Calculated properties

formula & symmetry & method & remark & result \\
\hline
K2As2Se3S & P1, no. 1 & r²SCAN+rVV10 shifted to the HSE06 gap & - & refractive index at long wavelengths 2.53; electronic permittivity 6.40; refractive index at 589 nm 2.93; birefringence at long wavelengths 0.887; birefringence at 589 nm 1.443; onset of direct absorption at 1 per μm 2.36 eV \\
RbNaZrO3 (rubidium sodium zirconium oxide) & C2/c, no. 15 & r2SCAN & - & nearest neighbours (Zr–O) 1.91 Å; nearest neighbours (Na–O) 2.31 Å; nearest neighbours (Rb–O) 2.97 Å \\
YAuTe2 (yttrium gold telluride) & Cm, no. 8 & r²SCAN+rVV10 & - & elastic constant (C11) 54.0 GPa; elastic constant (C12) 18.6 GPa; elastic constant (C13) 15.2 GPa; elastic constant (C22) 77.0 GPa; elastic constant (C23) 22.7 GPa; elastic constant (C33) 62.3 GPa \\
Ta2WCo9 intermetallic & P4/mmm, no. 123 & r2SCAN & - & absorption of a small sphere in water (400 to 700 nm) 6.4 μm²/μm³; absorption of a small sphere in water (700 to 1350 nm) 2.1 μm²/μm³ \\
Pd3Au2B (palladium gold boride) & Immm, no. 71 & r2SCAN & metallic, and in good metals electrons carry most of the heat & bulk over shear modulus 5.50; longitudinal sound speed 3.82 km/s; transverse sound speed 1.46 km/s; mean sound speed 1.66 km/s; Debye temperature 201 K; minimum lattice thermal conductivity 0.62 W/(m K) \\
CaRh3Ge7 (calcium rhodium germanide) & R-3c, no. 167 & r2SCAN & - & interband ε2 (3 eV) 18; interband ε2 (5 eV) 13 \\
magnesium dititanate & C2/c, no. 15 & r2SCAN & - & elastic constant (C44) 88.1 GPa; elastic constant (C55) 86.7 GPa; elastic constant (C66) 86.6 GPa; elastic constant (C15) 7.1 GPa; elastic constant (C25) 21.0 GPa; elastic constant (C35) -17.1 GPa \\
KMgPuBr6 (potassium magnesium plutonium bromide) & P-31c, no. 163 & r²SCAN+U & - & sizes of spin moments (with spin-orbit coupling, Pu) 4.65 μB; net spin moment (with spin-orbit coupling) 4.86 μB per formula unit \\
Rb2Mg3Cl8 (rubidium magnesium chloride) & C2/m, no. 12 & HSE06 & - & calculated least direct gap 6.32 eV; calculated band gap with spin-orbit coupling 6.24 eV \\
EuTiO3Br & C2/m, no. 12 & r2SCAN & - & site moments (Eu) 5.94 μB; site moments (Br) -0.06 μB \\
ScMn2B2 (scandium manganese boride) & I4/mmm, no. 139 & r2SCAN & - & wavelength (dip in reflectance) 400 nm; reflectance (dip in reflectance) 50 % \\
HfTiNi2Cu2Ga2 & P-4m2, no. 115 & r2SCAN & - & states at Fermi level with spin-orbit coupling 0.39 per eV per atom \\